DFT results

According to TASK on r2SCAN geometries, GaAlAs2 (P-4m2) with a substitutional Si concentration of 3.4×10²⁰/cm³ (3.12% of Al lattice sites) (ordered-alloy model without spin-orbit coupling, periodic arrangement of neutral dopant atoms, undoped bulk r2SCAN cell dimensions) (remark: not checked against measurements) has a conduction valley offset ΔEΓ from the band edge (undoped host) of 0.161 eV, a shift of the Γ-point conduction band valley relative to EC after doping of -0.017 eV, a height of the conduction valley at 0.94 of the Γ-to-M distance above the conduction band minimum in the pristine host of 0.354 eV and a doping-induced change in the energy of the conduction valley at 0.94 of the way along Γ→M relative to the CBM of -0.020 eV.

At the r2SCAN level, GaAlAs2 (P-4m2) with O on 1.56% of the As sites (3.4×10²⁰ cm⁻³) (ordered alloy, periodic array of neutral dopants, at the undoped r2SCAN lattice, site symmetry mm2, no spin-orbit coupling) (remark: not checked against measurements; another form is close in energy, and other methods may prefer it) shows a conduction valley offset ΔEΓ from the band edge (undoped host) of 0.074 eV, a shift of the Γ-point conduction band valley relative to EC after doping of 0.026 eV, a height of the conduction valley at 0.94 of the Γ-to-M distance above the conduction band minimum in the pristine host of 0.304 eV and a doping-induced change in the energy of the conduction valley at 0.94 of the way along Γ→M relative to the CBM of 0.009 eV.

At the r2SCAN level, GaAlAs2 (P-4m2) with Be on 3.12% of the Ga sites (3.4×10²⁰ cm⁻³) (ordered alloy, periodic array of neutral dopants, at the undoped r2SCAN lattice, no spin-orbit coupling) (remark: not checked against measurements) shows a conduction valley offset ΔEΓ from the band edge (undoped host) of 0.074 eV, a shift of the Γ-point conduction band valley relative to EC after doping of -0.004 eV, a height of the conduction valley at 0.94 of the Γ-to-M distance above the conduction band minimum in the pristine host of 0.304 eV and a doping-induced change in the energy of the conduction valley at 0.94 of the way along Γ→M relative to the CBM of -0.008 eV.

At the TASK on r2SCAN geometries level, zinc-doped GaAlAs2 (P-4m2) with [Zn_Al] = 1.4×10²¹ cm⁻³ (12.5% of that sublattice) (ordered-alloy model without spin-orbit coupling, periodic arrangement of neutral dopant atoms, undoped bulk r2SCAN cell dimensions) (remark: not checked against measurements) shows a conduction valley offset ΔEΓ from the band edge (undoped host) of 0.159 eV, a shift of the Γ-point conduction band valley relative to EC after doping of -0.015 eV, a height of the conduction valley at 0.94 of the Γ-to-M distance above the conduction band minimum in the pristine host of 0.352 eV and a doping-induced change in the energy of the conduction valley at 0.94 of the way along Γ→M relative to the CBM of 0.040 eV.

According to r2SCAN, Ge (Fd-3m) substitutionally doped with 1.4×10²¹ cm⁻³ S (3.12 at.%) (periodically repeated neutral dopants, lattice constants fixed at the undoped r2SCAN values, no SOC, L-point conduction band edge) (remark: not checked against measurements; its carriers are neither clearly free nor bound) has a conduction valley offset ΔEΓ from the band edge (undoped host) of -0.062 eV and an energy separation of the Δ valley at 0.81 ΓX from the conduction band edge in the undoped material of 0.346 eV.

According to r2SCAN, Be-doped Ge (Fd-3m, 3.4×10²⁰ cm⁻³, 0.781 at.% substitutional Be) (periodically repeated neutral dopants, lattice constants fixed at the undoped r2SCAN values, no SOC, L-point conduction band edge) (remark: not checked against measurements) has a conduction valley offset ΔEΓ from the band edge (undoped host) of -0.062 eV, a shift of the Γ-point conduction band valley relative to EC after doping of 0.017 eV, an energy separation of the Δ valley at 0.81 ΓX from the conduction band edge in the undoped material of 0.346 eV and a change from undoped to doped in the band-edge-referenced energy of the conduction valley 0.81 of the way from the zone centre to X of -0.005 eV.